* wurtzite BeO: DFT (r2SCAN) κ$_L$ along the highest-κ direction at 300 K (r2SCAN, BTE) 380.94 W/(m·K)
* kesterite-type Cu2ZnGeS4: r2SCAN+rVV10 κ$_L$ along the highest-κ direction at 300 K (r2SCAN, BTE) 9.35 W/(m·K)
* Ca2 S1 Te1 (space group R3m): r2SCAN+rVV10 κ$_L$ along the highest-κ direction at 300 K (r2SCAN, BTE) 3.69 W/(m·K)
* Al1 C1 Dy1 O1 (space group P6$_3$mc): DFT (r2SCAN) κ$_L$ along the highest-κ direction at 300 K (r2SCAN, BTE) 18.26 W/(m·K)
* Bi4 O7 (space group P$\bar{1}$): DFT (r2SCAN) κ$_L$ along the highest-κ direction at 300 K (r2SCAN, BTE) 1.42 W/(m·K)
* Be1 Hg1 Te2 (space group I$\bar{4}$2d): DFT (r2SCAN) κ$_L$ along the highest-κ direction at 300 K (r2SCAN, BTE) 1.72 W/(m·K)
* Ba1 S3 (space group P$\bar{4}$2$_1$m): DFT (r2SCAN) κ$_L$ along the highest-κ direction at 300 K (r2SCAN, BTE) 1.83 W/(m·K)
* K1 Na1 O3 Ti1 (space group C2/c): DFT (r2SCAN) κ$_L$ along the highest-κ direction at 300 K (r2SCAN, BTE) 6.10 W/(m·K)
* Ca1 Gd2 Te4 (space group C2/m), temperature: 300: r2SCAN+rVV10 (remark: without scattering by spins) κ$_L$ along the highest-κ direction at 300 K (r2SCAN, BTE) 4.11 W/(m·K), mean κ$_{lat}$ at 300 K with no phonon–isotope scattering (r2SCAN phonon BTE) 2.96 W/(m·K), κ$_{ph}$,a (300 K, r2SCAN BTE) 2.55 W/(m·K), κ$_L$ along b at 300 K (r2SCAN, phonon BTE) 4.11 W/(m·K), phonon thermal conductivity along the c axis at 300 K from r2SCAN Boltzmann transport calculations 2.30 W/(m·K)
* Mg1 O2 Zn1 (space group Pna2$_1$), temperature: 300, grain: 20: DFT (r2SCAN) κ$_L$ along the highest-κ direction at 300 K (r2SCAN, BTE) 27.00 W/(m·K), mean κ$_{lat}$ at 300 K with no phonon–isotope scattering (r2SCAN phonon BTE) 26.36 W/(m·K), four-phonon scattering rate of heat-carrying phonons normalized to their total rate at 300 K (Boltzmann equation, r2SCAN functional) 5.3 %, r2SCAN BTE mean free path Λ$_{50}$ at 50% thermal conductivity accumulation at 300 K 160.0 nm, κ$_{ph}$,a (300 K, r2SCAN BTE) 23.65 W/(m·K), κ$_L$ along b at 300 K (r2SCAN, phonon BTE) 24.26 W/(m·K)
* Na3SbO4 (space group P2/c): r2SCAN+rVV10 κ$_L$ along the highest-κ direction at 300 K (r2SCAN, BTE) 4.75 W/(m·K), gain in phonon thermal conductivity at 300 K on removing isotope scattering (r2SCAN with a dispersion correction) 0.13 %
* Be2 Cu1 Ga1 Te4 (space group I$\bar{4}$2m): r2SCAN+rVV10 κ$_L$ along the highest-κ direction at 300 K (r2SCAN, BTE) 22.59 W/(m·K)
* Cd1 Hg1 Te2 (space group P$\bar{4}$m2): r2SCAN+rVV10 κ$_L$ along the highest-κ direction at 300 K (r2SCAN, BTE) 0.92 W/(m·K)
* BeAl2SiN4 (space group Pmn21), temperature: 300: DFT (r2SCAN) κ$_L$ along the highest-κ direction at 300 K (r2SCAN, BTE) 97.49 W/(m·K), mean κ$_{lat}$ at 300 K with no phonon–isotope scattering (r2SCAN phonon BTE) 92.14 W/(m·K), four-phonon scattering rate of heat-carrying phonons normalized to their total rate at 300 K (Boltzmann equation, r2SCAN functional) 1.9 %, r2SCAN BTE mean free path Λ$_{50}$ at 50% thermal conductivity accumulation at 300 K 178.2 nm, κ$_{ph}$,a (300 K, r2SCAN BTE) 80.76 W/(m·K), κ$_L$ along b at 300 K (r2SCAN, phonon BTE) 95.84 W/(m·K)
* Al2 Ca1 N4 Si1 (space group I$\bar{4}$2m): DFT (r2SCAN) κ$_L$ along the highest-κ direction at 300 K (r2SCAN, BTE) 43.43 W/(m·K)
* cubic antiperovskite Ca$_3$BiN: DFT (r2SCAN) κ$_L$ along the highest-κ direction at 300 K (r2SCAN, BTE) 5.11 W/(m·K), ratio of polycrystalline to single-crystal lattice thermal conductivity for 50 nm grains at 300 K in r2SCAN 66.2 %
* Cu1 In1 Mg2 Se4 (space group Cm): r2SCAN+rVV10 κ$_L$ along the highest-κ direction at 300 K (r2SCAN, BTE) 4.60 W/(m·K)
* Mg1 S3 Zn2 (space group Cc), temperature: 300: DFT (r2SCAN) κ$_L$ along the highest-κ direction at 300 K (r2SCAN, BTE) 15.66 W/(m·K), mean κ$_{lat}$ at 300 K with no phonon–isotope scattering (r2SCAN phonon BTE) 14.70 W/(m·K), four-phonon scattering rate of heat-carrying phonons normalized to their total rate at 300 K (Boltzmann equation, r2SCAN functional) 9.5 %, r2SCAN BTE mean free path Λ$_{50}$ at 50% thermal conductivity accumulation at 300 K 237.6 nm, κ$_{ph}$,a (300 K, r2SCAN BTE) 15.13 W/(m·K), κ$_L$ along b at 300 K (r2SCAN, phonon BTE) 13.17 W/(m·K)
* InSiO3 (space group P-31m): DFT (r2SCAN) κ$_L$ along the highest-κ direction at 300 K (r2SCAN, BTE) 23.09 W/(m·K)
* Cd1 Hg2 S3 (space group Cc): DFT (r2SCAN) κ$_L$ along the highest-κ direction at 300 K (r2SCAN, BTE) 0.67 W/(m·K)
* Ga2 Ge1 Te1 (space group I$\bar{4}$2d): DFT (r2SCAN) κ$_L$ along the highest-κ direction at 300 K (r2SCAN, BTE) 10.12 W/(m·K)
* Cs2 O3 Zr1 (space group Cmcm): DFT (r2SCAN) κ$_L$ along the highest-κ direction at 300 K (r2SCAN, BTE) 3.34 W/(m·K)
* Bi2 O2 S1 (space group Pnnm): r2SCAN+rVV10 κ$_L$ along the highest-κ direction at 300 K (r2SCAN, BTE) 2.27 W/(m·K)
* orthorhombic MgSiN$_2$: DFT (r2SCAN) κ$_L$ along the highest-κ direction at 300 K (r2SCAN, BTE) 60.82 W/(m·K)